At the r2SCAN level, Ti2Mo2C3As2 [P-3m1] shows a net spin moment of 0.00 μB per atom.

At the r2SCAN level, ScZrCo2Si2 [Pmn21] shows a net spin moment of 0.00 μB per atom.

At the PBEsol level, ScZr$_{2}$Pt$_{2}$ [I4/mmm] shows a net spin moment of 0.00 μB per atom.

At the r2SCAN+rVV10 level, KSr$_{2}$Cr$_{4}$P$_{4}$ [P4/nmm] shows a net spin moment of 0.00 μB per atom.

According to r2SCAN+rVV10, Li$_{3}$BiMg$_{2}$O$_{6}$ [Fddd] has a net spin moment of 0.00 μB per atom.

According to r2SCAN+rVV10, Zn$_{4}$In$_{3}$Ga$_{3}$As$_{6}$Te$_{4}$ [P1] has a net spin moment of 0.00 μB per atom.

At the HSE06 level, Cu$_{2}$ZnSiTe$_{4}$ [Pc] shows a net spin moment of 0.00 μB per atom.

According to HSE06, Ca$_{3}$GeS$_{4}$ [Pmmn] has a net spin moment of 0.00 μB per atom.

At the r2SCAN+D4 level, Hf$_{2}$Te$_{3}$ [P3m1] shows a net spin moment of 0.04 μB per atom.

At the r2SCAN level, Mg$_{2}$Zr$_{3}$N$_{5}$ [Cmmm] shows a net spin moment of 0.00 μB per atom.

At the r2SCAN level, Pt8GeB3 [P-3m1] shows a net spin moment of 0.00 μB per atom.

At the PBE0 level, Y$_{2}$Zr$_{5}$O$_{13}$ [P1] shows a net spin moment of 0.00 μB per atom.

At the PBEsol level, MgPt$_{4}$Sn$_{7}$ [I$\bar{4}$2m] shows a net spin moment of 0.00 μB per atom.

According to r2SCAN, RuIrTe$_{4}$ [P2$_{1}$/c] has a net spin moment of 0.00 μB per atom.

At the r2SCAN level, PdCu [R$\bar{3}$m] shows a net spin moment of 0.00 μB per atom.

At the r2SCAN+rVV10 level, Cu$_{3}$ZnRuIr$_{3}$Te$_{16}$ [R$\bar{3}$] shows a net spin moment of 0.00 μB per atom.